First-principles data

(31-43) twin boundary in A3 Zr / PBEsol (remark: the same calculation in r2SCAN missed its lab check; may depend on the cell's size; the boundary is a wide layer) / GB energy: 0.579 J m⁻²
the asymmetric 48.2° grain boundary (5 -7 1)/(-1 -1 1) (Σ15) in fcc Cu / RPBE (remark: not checked against measurements) / GB energy: 0.7 J m⁻²
Σ83(119)[1-10] symmetric tilt grain boundary in fcc silver / PBEsol (remark: the same calculation in r2SCAN missed its lab check; a lower structure may exist; may depend on the cell's size) / GB energy: 0.509 J m⁻²
fcc-Rh Σ9 ATGB with boundary planes (5 5 11) and (1 1 13) and rotation axis [1-10] / r²SCAN (remark: this method missed its lab check; may depend on the cell's size) / GB energy: 1.195 J m⁻² / area-normalized excess volume: 0.16 Å
the Σ3 (55-1)/(117)[1-10] asymmetric tilt grain boundary in rock-salt HfN / r²SCAN (remark: not checked against measurements) / GB energy: 1.079 J m⁻² / area-normalized excess volume: 0.66 Å
the Σ77 (645)[11-2] symmetric tilt grain boundary in fcc Ir / PBEsol (remark: the same calculation in r2SCAN missed its lab check) / GB energy: 1.700 J m⁻²
asymmetric 27.8° grain boundary (2 -8 7)/(-10 4 1) (Σ13) in bcc Mo / PBEsol (remark: not checked against measurements) / GB energy: 2.1 J m⁻²
[1-100](22-41) STGB of hcp Ru / PBEsol (remark: the same calculation in r2SCAN missed its lab check) / GB energy: 1.996 J m⁻²
Σ9 (221)[1-10] symmetric tilt grain boundary in fluorite NiSi2 / r²SCAN (remark: not checked against measurements) / GB energy: 0.744 J m⁻² / area-normalized excess volume: 0.24 Å
the Σ37 (610)[001] symmetric tilt grain boundary in fcc Al / RPBE (remark: the same calculation in r2SCAN missed its lab check) / GB energy: 0.498 J m⁻²
Σ5 (001) twist grain boundary in rock-salt TaC / PBEsol (remark: not checked against measurements) / GB energy: 2.460 J m⁻²
asymmetric 48.9° grain boundary (1 -4 0)/(-10 -2 7) (Σ51) in bcc Ta / PBEsol (remark: not checked against measurements; a lower structure may exist; may depend on the cell's size) / GB energy: 1.5 J m⁻²
Σ57(227)[1-10] STGB in bcc W / PBEsol (remark: the same calculation in r2SCAN missed its lab check) / GB energy: 2.675 J m⁻²
[1-100]-tilt symmetric grain boundary on (22-43) in hcp-Ti / r²SCAN (remark: this method missed its lab check) / GB energy: 0.655 J m⁻² / area-normalized excess volume: 0.15 Å
Σ55 (756)[11-2] symmetric tilt grain boundary in bcc Nb / RPBE (remark: the same calculation in r2SCAN missed its lab check) / GB energy: 1.182 J m⁻²
Σ5 (001) twist grain boundary in diamond-cubic Ge / r²SCAN (remark: not checked against measurements) / GB energy: 0.716 J m⁻² / BFV (boundary free volume per unit area): 0.38 Å
the asymmetric 52.2° grain boundary (5 -11 3)/(-5 -9 7) (Σ31) in CsCl-type IrAl / RPBE (remark: not checked against measurements; may depend on the cell's size) / GB energy: 1.3 J m⁻²
(10-11) twin boundary in WC-type WC / r²SCAN (remark: not checked against measurements) / GB energy: 2.141 J m⁻² / area-normalized excess volume: 0.24 Å
Σ9 (221)[1-10] symmetric tilt grain boundary in CsCl-type RhAl / r²SCAN (remark: not checked against measurements) / GB energy: 1.574 J m⁻² / BFV (boundary free volume per unit area): 0.45 Å
Σ25 (710)[001] symmetric tilt grain boundary in diamond-cubic Si / r²SCAN (remark: not checked against measurements) / GB energy: 0.747 J m⁻² / BFV (boundary free volume per unit area): 0.27 Å
Σ3 (112) twin boundary in B20 CoSi / PBEsol (remark: not checked against measurements) / GB energy: 1.179 J m⁻²
(10-12) twin boundary of TaN in its WC-type structure / RPBE (remark: not checked against measurements) / GB energy: 0.996 J m⁻²
Σ3 (110) twist grain boundary in rock-salt TiN / RPBE (remark: not checked against measurements) / GB energy: 2.100 J m⁻²
(20-23) twin boundary of MoP in its WC-type structure / RPBE (remark: not checked against measurements) / GB energy: 1.080 J m⁻²